Computed values

With HSE, we obtain for Ga6Al4As5P3Sb2 (C2) a volume of 23 Å³/atom.